{"compound": "hydrogenated amorphous silicon carbide (SiC:H) with 42% H (modelled as Si40C44H60)", "system": "reaction Si-C + HCl → Si-Cl + H-C of one molecule with one Si-C bond, at one 1.95 Å bond picked as typical, with the attacked Si bonded to 1 H and 3 C, and the leaving C to 4 Si at angles of 108°, 109° and 110° to the bond", "method": "r²SCAN+rVV10", "remark": "barely checked against measurements; the glass is a bond-switching model; probably about 0.2 eV too low, to judge by coupled cluster on molecules; the highest of 2 saddles; a higher saddle may lie on the way", "ΔE‡ (relative to the separated gas molecule and glass) [eV]": 2.93, "ΔE‡ relative to the molecule's lowest minimum beside the bond [eV]": 2.24}